| compound | space group | case | functional | remark | result |
|---|---|---|---|---|---|
| orthorhombic V2Cu5Pd | C222 | - | MACE-MPA-0 (machine-learned potential) | not the ground state | bulk modulus K 137 GPa |
| tetragonal BaSrPb2O6 | I-42m | - | LDA | doubtful: it includes the strain energy of another functional's geometry | BaPbO3–SrPbO3 mixing energy (I4/mcm endmembers as reference) 0.407 meV per atom |
| tetragonal CsKH2I4 | I422 | under 1 GPa | DD-RSH-CAM | - | calculated bandgap 5.9 eV |
| orthorhombic PtPd5GeSi2 | Amm2 | - | AM05 | doubtful: it includes the strain energy of another functional's geometry | E_form -0.7 eV/atom |
| monoclinic YInBr6 | C2 | - | SCAN+rVV10 | - | InBr3–YBr3 mixing energy (C2/m endmembers as reference) 12.44 meV per atom |
| BaAuO2 | C2/m | - | PBEsol | - | lowest zone-center optical phonon frequency (negative if imaginary) 43.86 1/cm; lattice thermal conductivity (κxx + κyy + κzz)/3 at 300 K 2.966 W m⁻¹ K⁻¹; isotopically pure lattice thermal conductivity κ_pure at 300 K, averaged over x, y and z 2.973 W m⁻¹ K⁻¹ |
| CaSbO2Cl | P21/m | -2% biaxial strain in the (001) plane | r2SCAN | - | calculated bandgap 3.7 eV |
| cubic Ru4Cu3NiP4 | P-43m | at the lattice parameters of Ru4NiPd3P4 | HSE06 | doubtful | average DOS within approximately ±0.4 eV of the Fermi level 0.324 states/eV per atom |
| V2B3 | Cmcm | +2% biaxial strain in the (001) plane | MACE-MPA-0 (machine-learned potential) | - | lowest zone-center optical phonon frequency (negative if imaginary) 155.0 1/cm |
| orthorhombic Ru2PtAl3 | Cmmm | under 3 GPa | PBEsol | without LO-TO splitting | ω_max(Γ) 360 1/cm |
| orthorhombic NbWAu8 | Cmmm | - | PET-MAD-S 1.6 (machine-learned potential) | - | Voigt–Reuss–Hill shear modulus 35.01 GPa; Young's modulus (Voigt–Reuss–Hill average) 96.51 GPa; VRH Poisson's ratio 0.378; longitudinal sound velocity vl (polycrystalline) 3.185 km s⁻¹; transverse elastic wave velocity in the polycrystal 1.410 km s⁻¹; Debye temperature from elastic wave velocities 182.6 K |
| cubic trimolybdenum phosphide | Pm-3n | at the lattice parameters of V3P | TM | - | average DOS within approximately ±0.2 eV of the Fermi level 0.471 states/eV per atom |
| Ga3AlPAs3 | R3m | +1.2% biaxial strain in the (11-20) plane | HSE06 | - | calculated bandgap 1.6 eV |
| monoclinic Ta2MoCO2 | Pm | at the lattice parameters of Ta2MoCN2 | r2SCAN | - | average DOS within approximately ±0.2 eV of the Fermi level 0.570 states/eV per atom; direction-averaged ωp 3.113 eV; bulk resistivity × MFP, directional mean 14.65 10⁻¹⁶ Ω m² |
| C49 zirconium disilicide | - | - | MS-PBEl | - | average DOS within approximately ±0.2 eV of the Fermi level 0.234 states/eV per atom |
| tetragonal Ga2AlBSb4 | P-42m | - | PET-OMat-S (machine-learned potential) | - | elastic stiffness coefficient c44 37.87 GPa; VRH Poisson's ratio 0.264; theoretical Vickers hardness (Hv, empirical model) 4.610 GPa; longitudinal sound velocity vl (polycrystalline) 4.313 km s⁻¹; transverse elastic wave velocity in the polycrystal 2.441 km s⁻¹; Debye temperature from elastic wave velocities 269.7 K |
| BaCN2 | R-3m | +1% biaxial strain in the (0001) plane, other dimensions held | HSE06 | - | calculated bandgap 4.0 eV |
| monoclinic CdSbS2Br | C2/m | - | PET-OMat-S+D3(BJ) (machine-learned potential) | - | E_form -0.7 eV/atom |
| orthorhombic Mo2Ru3Ir2Rh | Amm2 | - | r2SCAN | - | E_form -0.2 eV/atom |
| Sc3N2 | P-3m1 | +1.5% biaxial strain in the (0001) plane, other dimensions held | r2SCAN | - | average DOS within approximately ±0.2 eV of the Fermi level 0.328 states/eV per atom; E_strain 7.412 meV per atom; average in-plane normal stress (+ tensile, − compressive) 5.413 GPa |
| rhombohedral TaMo2CrO6 | R3 | - | r2SCAN+rVV10 | doubtful | average DOS within approximately ±0.2 eV of the Fermi level 0.225 states/eV per atom; spin polarization near the Fermi level -97.22 %; largest local spin magnetic moment μ_spin 2.327 μ_B |
| K4AgCl5 | R-3m | - | HSE06 | - | calculated min. direct gap 4.447 eV; elastic stiffness coefficient c11 23.94 GPa; elastic stiffness coefficient c12 23.35 GPa; elastic stiffness coefficient c13 15.63 GPa; elastic stiffness coefficient c33 30.71 GPa; elastic stiffness coefficient c44 9.92 GPa |
| orthorhombic In2Al2PSb3 | Pmm2 | - | PBEsol | - | transverse elastic wave velocity in the polycrystal 2.347 km s⁻¹; Debye temperature from elastic wave velocities 252.7 K |
| trigonal Zr3CN2 | P-3m1 | - | PBEsol | - | E_form -1.6 eV/atom |